Computed values

We ran DFT-PBEsol on orthorhombic Cu₃Ge (axes labelled so that a is shorter than b) (remark: not checked against measurements) and found that its ballistic conductance per unit area across the (001) plane is 0.695 ×10¹⁵ S/m², its ballistic conductance per unit area across the (100) plane is 0.824 ×10¹⁵ S/m², its ballistic conductance per unit area across the (010) plane is 0.819 ×10¹⁵ S/m², its ballistic conductance per unit area across the (110) plane is 0.846 ×10¹⁵ S/m², its ballistic conductance per unit area across the (101) plane is 0.795 ×10¹⁵ S/m² and its ballistic conductance per unit area across the (011) plane is 0.747 ×10¹⁵ S/m².
We ran hybrid DFT (HSE06) on YRh₂ in Fd-3m (cell and coordinates from the r²SCAN meta-GGA) and found that its ballistic conductance per unit area across the (001) plane is 0.478 ×10¹⁵ S/m², its ballistic conductance per unit area across the (110) plane is 0.474 ×10¹⁵ S/m² and its ballistic conductance per unit area across the (111) plane is 0.463 ×10¹⁵ S/m².
When NbPt3 in Pmmn (r2SCAN structure, axes a < c < b) is calculated with hybrid DFT (HSE06), the ballistic conductance per unit area across the (001) plane is 0.279 ×10¹⁵ S/m², the ballistic conductance per unit area across the (100) plane is 0.536 ×10¹⁵ S/m², the ballistic conductance per unit area across the (010) plane is 0.551 ×10¹⁵ S/m², the ballistic conductance per unit area across the (110) plane is 0.525 ×10¹⁵ S/m², the ballistic conductance per unit area across the (101) plane is 0.447 ×10¹⁵ S/m² and the ballistic conductance per unit area across the (011) plane is 0.436 ×10¹⁵ S/m².
We ran LAK on Cs₅Hg₁₉ in I4/m (cell and coordinates from the r²SCAN meta-GGA) and found that its ballistic conductance per unit area across the (001) plane is 0.123 ×10¹⁵ S/m², its ballistic conductance per unit area across the (100) plane is 0.188 ×10¹⁵ S/m², its ballistic conductance per unit area across the (110) plane is 0.186 ×10¹⁵ S/m², its ballistic conductance per unit area across the (101) plane is 0.164 ×10¹⁵ S/m² and its ballistic conductance per unit area across the (111) plane is 0.172 ×10¹⁵ S/m².